ZnIn2 (I4/mcm), +2.4% uniaxial strain along [001], other dimensions held; PBE+D3(BJ); DOS near EF (about ±0.2 eV): 0.405 states/eV per atom
ScNbPS2 (No. 160); PBE; DOS near EF (about ±0.2 eV): 0.452 states/eV per atom
Au3Ag2In2Sn2 (No. 44); PBEsol; DOS near EF (about ±0.2 eV): 0.355 states/eV per atom
Ni2Cu (No. 139), under biaxial strain of -1% in the (001) plane; PBEsol; DOS near EF (about ±0.2 eV): 1.377 states/eV per atom; mean magnitude of the group velocity on the Fermi surface: 2.294 10⁵ m/s; spin polarisation near the Fermi level: -68.84 %; largest atomic spin magnetic moment: 0.464 Bohr magnetons; elastic strain energy: 1.565 meV atom⁻¹; average in-plane normal stress (+ tensile, − compressive): -2.347 GPa